Calculated properties

Calculations on the pre-reaction complex of the gas-phase ligand exchange Nb(C$_{2}$H$_{5}$)F$_{4}$ + Zn(C$_{2}$H$_{5}$)$_{2}$ → Nb(C$_{2}$H$_{5}$)$_{2}$F$_{3}$ + Zn(C$_{2}$H$_{5}$)F (in the singlet electronic state) with ωB97X-D3(BJ) yield a zinc–fluorine distance for the bond that the reaction forms of 2.54 Å and a Mayer bond order of the Zn–F bond formed in the reaction of 0.05.